Computed values

| crystal | symmetry | case | functional | remark | result |
|---|---|---|---|---|---|
| a 3-atom Sb cluster on bare RuO2(110) | - | unreacted with the surface | RPBE | the same calculation in r2SCAN+rVV10 missed its lab check; the slab's magnetism may be an artefact | energy change on going from the flat-lying to the heaped or upright form 0.70 eV |
| the gas-phase ligand exchange SnH(CH3)3 + AlH3 → SnH2(CH3)2 + AlH2(CH3) | - | - | transition-state theory with Eckart tunneling on ωB97M-V//ωB97X-D3(BJ) | not checked against measurements | log10 of the per-collision reaction probability at 100 °C in the high-pressure limit -8.7; log10 of the per-collision reaction probability at 200 °C in the high-pressure limit -7.8; log10 of the per-collision reaction probability at 300 °C in the high-pressure limit -7.2; log10 of the per-collision reaction probability at 400 °C in the high-pressure limit -6.8 |
| bixbyite In2O3 | Ia-3 | N on O's site next to interstitial H, net spin 1 μB at charge +3 and 0 μB at charge +2, in a metastable form at charge +2 | DD-r2SCAN | it has rearranged away from the named sites; one charge is never the lowest (negative U); the pair isn't bound at some charges | configuration-coordinate difference ΔQ between the q = +3 and q = +2 equilibrium geometries 3.84 amu^½ Å; maximum displacement of any atom between the q = +3 and q = +2 geometries 0.36 angstrom |
| 4H-SiC (P63mc) with a substitutional Zn concentration of 1.3×10²¹/cm³ (2.78% of C lattice sites) | - | periodic supercell, dopant charge state q = 0, h site next to 4 Si, undoped r2SCAN cell parameters, site point group 3m, SOC not included | TASK on r2SCAN geometries | not checked against measurements; another form is close in energy, and other methods may prefer it | calculated mean energy of the majority-spin Zn p level in the gap above the valence band edge 1.65 eV; calculated bottom of the majority-spin Zn p level in the gap above the valence band edge 1.15 eV; calculated top of the majority-spin Zn p level in the gap above the valence band edge 2.34 eV; occupation of the in-gap majority-spin Zn p state 71 %; Zn site projection of the spin-majority Zn p-derived gap state 30 % |